Computed values

Cl$_3$O$_7$Pr$_3$Si$_2$ (P2$_1$), calculated at 600 K by r²SCAN → κ$_L$ along a in a single 100 nm grain 0.96 W m⁻¹ K⁻¹, b-axis κ$_{ph}$ within one 100 nm crystallite 0.77 W m⁻¹ K⁻¹, phonon thermal conductivity in the c direction inside one 100 nm grain 0.92 W m⁻¹ K⁻¹